DFT results

When As on Ga's site next to a vacancy of Ga in zinc-blende GaAs in F-43m (charge -2, spin 1/2, about Cs symmetry) is calculated with r2SCAN on HSE06 geometries, the sum of As atomic spin populations is 0.83 electrons and the sum of Ga atomic spin populations is 0.17 electrons.